At the r²SCAN level, In2Pd5Ge (space group #55) shows a bulk modulus B of 142 GPa. At the r²SCAN level, He(i) in Zr2CN4 (space group #71) shows a binding energy of an extra helium atom to the host lattice of -0.06 eV, an excess volume of the cell with one added He atom over the pristine cell of 0.4 Å^3 and a difference in total cell magnetic moment (with minus without one interstitial He atom) of 0.00 μ_B. According to r²SCAN+rVV10, PbTa2N2Cl6 (space group C2/m) has a magnetization M of 0.00 μB/atom. According to r²SCAN, W2P (space group #62) has a calculated density of 14.85 g cm⁻³, a cohesive energy of the solid of 6.67 eV per atom and a total DOS at the Fermi energy of 0.429 per eV per atom. According to r²SCAN+rVV10, the MoNaSeS(010) surface (space group #2) has a γ_surf of 0.68 J/m². At the HSE06 level, cadmium aluminate (space group #166) shows a HSE06 Fermi surface complexity factor for electrons of 1, a smallest principal electron effective mass (HSE06) of 0.30 m_0, a me* (HSE06, heaviest direction) of 0.40 m_0, a minimum vertical separation between the two lowest conduction bands near the CBM (HSE06) of 2.78 eV, an assured electron complexity factor (HSE06) of 1 and an assured DOS mass md* for electrons from HSE06 of 0.33 m_0. At the a hydrogen-like model (on r²SCAN+rVV10's band mass) level, V(N) in Ga3Zn5MgSb3N12 (space group #7) (remark: a hydrogen-like estimate) shows a donor ionisation energy EC − ED calculated with DD-RSH-CAM of 0.02 eV and a depth of the deepest anion vacancy level from the nearest band edge (DD-RSH-CAM) of 0.02 eV. At the r²SCAN+rVV10 level, LiTlBa2Mg4Mo2O24P4 (space group #146) shows a mean atomic volume of 12.5 Å^3/atom. According to r²SCAN+rVV10, BaLa3SbTe3 (space group P63mc) has a surface energy of the most stable facet and termination of 0.77 J/m². According to r²SCANh, Ta16Ca7PoO48 (space group #6) has a calculated electronic band gap Eg with SOC included of 2.33 eV, a calculated density of 7.63 g cm⁻³ and a decomposition energy ΔEd (compound minus competing phases) of 26 meV atom⁻¹. At the r²SCAN+rVV10 level, the GeAs2O7(100) surface (space group #14) (atoms: as cut) shows a depth of the valence band maximum below the vacuum level in semilocal DFT of 8.91 eV and an EA (semi-local DFT) of 5.32 eV. According to r²SCAN, MnAlSi62 (space group R3m) has a calculated density of 2.33 g cm⁻³, a decomposition energy ΔEd (compound minus competing phases) of 59 meV atom⁻¹ and a cohesive energy of the solid of 4.58 eV per atom.